Compound; Symmetry; Functional; Formation energy [eV atom⁻¹]
BaAl₂ZrSe₆; I4̄2m; SevenNet-l3i5 (machine-learned potential); -1.0